Simulation summary

| crystal | space group | system | method | calculated bandgap [eV] |
|---|---|---|---|---|
| BaZn2InSn(100) surface | P4/nmm | 7.0 Å thick film | r2SCAN meta-GGA | 0.00 |